Mo3S5Te, 2D sheet by WC → theoretical bandgap energy 1.61 eV